Calculated properties

Compound & Symmetry & Theory & Result \\
\hline
La$_{2}$C$_{2}$Te & C2/c & r2SCAN meta-GGA & total solar absorptance of an opaque surface 58 %; visible transmittance T$_{vis}$ at a film thickness of 10 nm 54 %; hyperbolic bandwidth 0.74 eV; interband ε$_{2}$ averaged over 800–2500 nm 20 \\
Ba$_{9}$Ge$_{3}$N$_{2}$ & P$\bar{3}$m1 & r2SCAN meta-GGA & total solar absorptance of an opaque surface 58 %; visible transmittance T$_{vis}$ at a film thickness of 10 nm 28 %; hyperbolic bandwidth 0.00 eV; interband ε$_{2}$ averaged over 800–2500 nm 11 \\
Y$_{6}$PtTe$_{5}$ & C2/m & r2SCAN+rVV10 & total solar absorptance of an opaque surface 65 %; visible transmittance T$_{vis}$ at a film thickness of 10 nm 57 %; hyperbolic bandwidth 0.00 eV; interband ε$_{2}$ averaged over 800–2500 nm 16 \\
Ca$_{2}$SnN$_{2}$ & Cmce & r2SCAN meta-GGA & total solar absorptance of an opaque surface 69 %; visible transmittance T$_{vis}$ at a film thickness of 10 nm 74 %; hyperbolic bandwidth 1.19 eV; interband ε$_{2}$ averaged over 800–2500 nm 1.7 \\
EuFe$_{2}$P$_{2}$ & I4/mmm & r2SCAN meta-GGA & total solar absorptance of an opaque surface 49 %; visible transmittance T$_{vis}$ at a film thickness of 10 nm 26 %; interband ε$_{2}$ averaged over 800–2500 nm 29 \\
Ca$_{3}$Al$_{2}$Ge$_{4}$ & C2/m & r2SCAN meta-GGA & total solar absorptance of an opaque surface 50 %; visible transmittance T$_{vis}$ at a film thickness of 10 nm 20 %; hyperbolic bandwidth 0.00 eV; interband ε$_{2}$ averaged over 800–2500 nm 7.9 \\
Ca$_{3}$CrN$_{3}$ & P6$_{3}$/m & r2SCAN meta-GGA & total solar absorptance of an opaque surface 73 %; visible transmittance T$_{vis}$ at a film thickness of 10 nm 48 %; hyperbolic bandwidth 0.00 eV; interband ε$_{2}$ averaged over 800–2500 nm 5.7 \\
Ti2VAlC & P4/mmm & r2SCAN meta-GGA & total solar absorptance of an opaque surface 48 %; visible transmittance T$_{vis}$ at a film thickness of 10 nm 18 %; hyperbolic bandwidth 0.00 eV; interband ε$_{2}$ averaged over 800–2500 nm 28 \\
alpha-Sn & Fd-3m & r2SCAN meta-GGA & total solar absorptance of an opaque surface 53 %; visible transmittance T$_{vis}$ at a film thickness of 10 nm 29 %; interband ε$_{2}$ averaged over 800–2500 nm 13 \\
Ba$_{2}$ZnSi & Amm2 & r2SCAN meta-GGA & total solar absorptance of an opaque surface 56 %; visible transmittance T$_{vis}$ at a film thickness of 10 nm 35 %; hyperbolic bandwidth 0.00 eV; interband ε$_{2}$ averaged over 800–2500 nm 23 \\
CaMn$_{2}$Ge$_{2}$ & I4/mmm & r2SCAN meta-GGA & total solar absorptance of an opaque surface 55 %; visible transmittance T$_{vis}$ at a film thickness of 10 nm 20 %; hyperbolic bandwidth 0.00 eV; interband ε$_{2}$ averaged over 800–2500 nm 12 \\
Ba$_{4}$SnTeBr$_{2}$ & P2/m & r2SCAN+rVV10 & total solar absorptance of an opaque surface 76 %; visible transmittance T$_{vis}$ at a film thickness of 10 nm 65 %; hyperbolic bandwidth 0.00 eV; interband ε$_{2}$ averaged over 800–2500 nm 5.1 \\
Ag$_{3}$TeSe & R$\bar{3}$m & r2SCAN+rVV10 & total solar absorptance of an opaque surface 60 %; visible transmittance T$_{vis}$ at a film thickness of 10 nm 64 %; hyperbolic bandwidth 1.12 eV; interband ε$_{2}$ averaged over 800–2500 nm 18 \\
BaGa$_{2}$Sb$_{2}$ & R$\bar{3}$m & r2SCAN+rVV10 & total solar absorptance of an opaque surface 56 %; visible transmittance T$_{vis}$ at a film thickness of 10 nm 27 %; hyperbolic bandwidth 0.00 eV; interband ε$_{2}$ averaged over 800–2500 nm 4.4 \\
Heusler Ru2HfSn & Fm-3m & r2SCAN meta-GGA & total solar absorptance of an opaque surface 51 %; visible transmittance T$_{vis}$ at a film thickness of 10 nm 18 %; interband ε$_{2}$ averaged over 800–2500 nm 11 \\
BaSrAuSi$_{3}$ & Fmmm & r2SCAN meta-GGA & total solar absorptance of an opaque surface 58 %; visible transmittance T$_{vis}$ at a film thickness of 10 nm 28 %; hyperbolic bandwidth 0.00 eV; interband ε$_{2}$ averaged over 800–2500 nm 15 \\
Sr$_{2}$AgAs & Amm2 & r2SCAN+rVV10 & total solar absorptance of an opaque surface 63 %; visible transmittance T$_{vis}$ at a film thickness of 10 nm 36 %; hyperbolic bandwidth 0.00 eV; interband ε$_{2}$ averaged over 800–2500 nm 8.0 \\
BaFe$_{2}$As$_{2}$ & I4/mmm & r2SCAN meta-GGA & total solar absorptance of an opaque surface 57 %; visible transmittance T$_{vis}$ at a film thickness of 10 nm 31 %; interband ε$_{2}$ averaged over 800–2500 nm 8.7 \\
Sb8Se3 & R-3m & r2SCAN+rVV10 & total solar absorptance of an opaque surface 40 %; visible transmittance T$_{vis}$ at a film thickness of 10 nm 9 %; hyperbolic bandwidth 0.00 eV; interband ε$_{2}$ averaged over 800–2500 nm 28 \\
Ca3InAs2N & Immm & r2SCAN meta-GGA & total solar absorptance of an opaque surface 67 %; visible transmittance T$_{vis}$ at a film thickness of 10 nm 54 %; hyperbolic bandwidth 0.00 eV; interband ε$_{2}$ averaged over 800–2500 nm 3.6 \\
Sr$_{3}$Ca$_{4}$Sn$_{3}$N$_{2}$ & Cmmm & r2SCAN meta-GGA & total solar absorptance of an opaque surface 62 %; visible transmittance T$_{vis}$ at a film thickness of 10 nm 36 %; hyperbolic bandwidth 0.00 eV; interband ε$_{2}$ averaged over 800–2500 nm 6.6 \\
RbKZn$_{2}$BiAs & P3m1 & r2SCAN+rVV10 & total solar absorptance of an opaque surface 69 %; visible transmittance T$_{vis}$ at a film thickness of 10 nm 42 %; hyperbolic bandwidth 0.00 eV; interband ε$_{2}$ averaged over 800–2500 nm 3.5 \\
AuF & Pnma & r2SCAN+rVV10 & total solar absorptance of an opaque surface 67 %; visible transmittance T$_{vis}$ at a film thickness of 10 nm 51 %; hyperbolic bandwidth 0.00 eV; interband ε$_{2}$ averaged over 800–2500 nm 4.1 \\
Zn$_{3}$Sb$_{2}$ & P$\bar{4}$2$_{1}$m & r2SCAN meta-GGA & total solar absorptance of an opaque surface 52 %; visible transmittance T$_{vis}$ at a film thickness of 10 nm 17 %; hyperbolic bandwidth 0.00 eV; interband ε$_{2}$ averaged over 800–2500 nm 7.6 \\
NaPb$_{2}$RhO$_{6}$ & R3 & r2SCAN meta-GGA & total solar absorptance of an opaque surface 72 %; visible transmittance T$_{vis}$ at a film thickness of 10 nm 57 %; hyperbolic bandwidth 0.00 eV; interband ε$_{2}$ averaged over 800–2500 nm 9.2 \\
LaY$_{2}$InC & P4/mmm & r2SCAN meta-GGA & total solar absorptance of an opaque surface 52 %; visible transmittance T$_{vis}$ at a film thickness of 10 nm 26 %; hyperbolic bandwidth 0.00 eV; interband ε$_{2}$ averaged over 800–2500 nm 18 \\
CaAs2 & Pnma & r2SCAN meta-GGA & total solar absorptance of an opaque surface 61 %; visible transmittance T$_{vis}$ at a film thickness of 10 nm 34 %; hyperbolic bandwidth 0.00 eV; interband ε$_{2}$ averaged over 800–2500 nm 7.3 \\
Ta2RuSi2 & P4/mbm & r2SCAN meta-GGA & total solar absorptance of an opaque surface 48 %; visible transmittance T$_{vis}$ at a film thickness of 10 nm 18 %; hyperbolic bandwidth 0.00 eV; interband ε$_{2}$ averaged over 800–2500 nm 25 \\
Lu$_{3}$CdN & Pm$\bar{3}$m & r2SCAN meta-GGA & total solar absorptance of an opaque surface 55 %; visible transmittance T$_{vis}$ at a film thickness of 10 nm 24 %; interband ε$_{2}$ averaged over 800–2500 nm 15 \\
ZrPtSi & Pnma & r2SCAN meta-GGA & total solar absorptance of an opaque surface 48 %; visible transmittance T$_{vis}$ at a film thickness of 10 nm 22 %; hyperbolic bandwidth 0.00 eV; interband ε$_{2}$ averaged over 800–2500 nm 25 \\
Sc$_{3}$GaC & Pm$\bar{3}$m & r2SCAN meta-GGA & total solar absorptance of an opaque surface 54 %; visible transmittance T$_{vis}$ at a film thickness of 10 nm 23 %; interband ε$_{2}$ averaged over 800–2500 nm 17 \\
LaVSi$_{3}$ & P6$_{3}$/mmc & r2SCAN meta-GGA & total solar absorptance of an opaque surface 47 %; visible transmittance T$_{vis}$ at a film thickness of 10 nm 16 %; hyperbolic bandwidth 0.00 eV; interband ε$_{2}$ averaged over 800–2500 nm 21 \\